Q: What does DFT-PBEsol give for AuNb2Ta3 in P4/mmm?
A: The bulk modulus is 204 GPa.